Calculated properties

PBE0-D3(BJ)//ωB97X-D3(BJ) gives the gas-phase dissociation Te(NHMe)(NEtMe) → Te(NEtMe) + NHMe (remark: not checked against measurements) an energy required to break the bond at T = 0 K of 1.88 eV.
PBE0-D3(BJ)//ωB97X-D3(BJ) gives the gas-phase dissociation VCp(OH) → V(OH) + Cp (remark: not checked against measurements) an energy required to break the bond at T = 0 K of 4.48 eV.
CCSD(T)//ωB97X-D3(BJ) gives the gas-phase dissociation BCl2(OtBu) → BCl2 + OtBu (remark: not checked against measurements) an energy required to break the bond at T = 0 K of 5.88 eV.
CCSD(T)//ωB97X-D3(BJ) predicts that the gas-phase dissociation SiBr(OMe)3 → SiBr(OMe)2 + OCH3 (remark: not checked against measurements) has an energy required to break the bond at T = 0 K of 5.29 eV.
CCSD(T)//ωB97X-D3(BJ) predicts that the gas-phase dissociation SnCl3(OMe) → SnCl3 + OCH3 (remark: not checked against measurements) has an energy required to break the bond at T = 0 K of 3.22 eV.
ωB97M-V//ωB97X-D3(BJ) gives the gas-phase dissociation BMe2(acac) → BMe(acac) + CH3 (acac: acetylacetonato) (remark: not checked against measurements) an energy required to break the bond at T = 0 K of 2.31 eV.
CCSD(T)//ωB97X-D3(BJ) gives the loss of NH3 from W(CO)3(NH3) to give W(CO)3 in the gas phase (remark: not checked against measurements) an energy required to break the bond at T = 0 K of 1.61 eV.
r2SCAN-D4//ωB97X-D3(BJ) gives the gas-phase dissociation MnCp(CO)2(CNMe) → Mn(CO)2(CNMe) + Cp (CNMe: methyl isocyanide) (remark: not checked against measurements; the double hybrid and the other functionals disagree) an energy required to break the bond at T = 0 K of 4.63 eV.
B2GP-PLYP-D3(BJ)//ωB97X-D3(BJ) gives the gas-phase dissociation RhCp(vtms)(CO) → RhCp(vtms) + CO (vtms: vinyltrimethylsilane) (remark: not checked against measurements) an energy required to break the bond at T = 0 K of 1.92 eV.
ωB97M-V//ωB97X-D3(BJ) predicts that the gas-phase dissociation Y(NHMe)3 → Y(NHMe)2 + NHMe (remark: not checked against measurements) has an energy required to break the bond at T = 0 K of 3.84 eV.
ωB97M-V//ωB97X-D3(BJ) gives the gas-phase dissociation CrO2Et2 → Cr(O)Et2 + O (remark: not checked against measurements; unsure, as CCSD(T) disagrees; the double hybrid and the other functionals disagree) an energy required to break the bond at T = 0 K of 4.86 eV.
PBE0-D3(BJ)//ωB97X-D3(BJ) gives gas-phase SiCl3(hfac) → SiCl3 + hfac (hfac: hexafluoroacetylacetonato) (remark: not checked against measurements) an energy required to break the bond at T = 0 K of 3.99 eV.
r2SCAN-D4//ωB97X-D3(BJ) gives the gas-phase dissociation BMe3(OMe2) → BMe2(OMe2) + CH3 (remark: not checked against measurements) an energy required to break the bond at T = 0 K of 3.83 eV.
r2SCAN-D4//ωB97X-D3(BJ) predicts that the loss of N2 from Cr(CO)4(N2) to give Cr(CO)4 in the gas phase (remark: not checked against measurements) has an energy required to break the bond at T = 0 K of 1.05 eV.
CCSD(T)//ωB97X-D3(BJ) predicts that the gas-phase dissociation FeH(CO)3 → Fe(CO)3 + H (remark: not checked against measurements; some of this molecule's thresholds have a large triples correction; spin-contaminated) has an energy required to break the bond at T = 0 K of 2.71 eV.
r2SCAN-D4//ωB97X-D3(BJ) gives the gas-phase dissociation IrCp(NCMe) → IrCp + MeCN (NCMe: acetonitrile) (remark: not checked against measurements) an energy required to break the bond at T = 0 K of 3.20 eV.
PBE0-D3(BJ)//ωB97X-D3(BJ) gives the gas-phase dissociation CoCp(CO)(OH2) → Co(CO)(OH2) + Cp (remark: not checked against measurements; a ground state's spin is unsure) an energy required to break the bond at T = 0 K of 3.04 eV.
ωB97M-V//ωB97X-D3(BJ) predicts that the gas-phase dissociation MgCp(OtBu) → MgCp + OtBu (remark: not checked against measurements) has an energy required to break the bond at T = 0 K of 4.21 eV.
B2GP-PLYP-D3(BJ)//ωB97X-D3(BJ) predicts that the gas-phase dissociation BMe2(dmp) → BMe2 + dmp (dmp: 3-dimethylaminopropyl) (remark: not checked against measurements) has an energy required to break the bond at T = 0 K of 4.81 eV.
r2SCAN-D4//ωB97X-D3(BJ) gives the gas-phase dissociation Ti(NCO)(NMe2)3 → Ti(NMe2)3 + NCO (remark: not checked against measurements) an energy required to break the bond at T = 0 K of 5.02 eV.
CCSD(T)//ωB97X-D3(BJ) predicts that the gas-phase dissociation GaCl2(NMe3) → GaCl2 + NMe3 (remark: not checked against measurements) has an energy required to break the bond at T = 0 K of 1.32 eV.
r2SCAN-D4//ωB97X-D3(BJ) predicts that the gas-phase dissociation W(CO)5(NMe3) → W(CO)4(NMe3) + CO (remark: not checked against measurements) has an energy required to break the bond at T = 0 K of 1.87 eV.
r2SCAN-D4//ωB97X-D3(BJ) predicts that the gas-phase dissociation Cu(nacnac)(SMe2) → Cu(SMe2) + nacnac (nacnac: N,N'-dimethyl-2,4-pentanediiminato) (remark: not checked against measurements) has an energy required to break the bond at T = 0 K of 4.06 eV.
PBE0-D3(BJ)//ωB97X-D3(BJ) predicts that the gas-phase dissociation Co(vtms)(CO)2(NO) → Co(vtms)(CO)(NO) + CO (vtms: vinyltrimethylsilane) (remark: not checked against measurements) has an energy required to break the bond at T = 0 K of 1.01 eV.